Computed values

## Ga4Al4NAs7 (R3m)
PET-OMat-S (machine-learned potential) results
atomic volume: 22.1 Å^3/atom

## Nb4WC2N3 (P-6m2)
PBEsol results
density of states N(E) averaged over approximately E$_F$ ± 0.2 eV: 0.346 states/eV per atom
Hill shear modulus: 210.2 GPa
modulus of elasticity (Hill average): 522.6 GPa
C$_{11}$: 577.0 GPa
C$_{12}$: 245.5 GPa
C$_{13}$: 145.7 GPa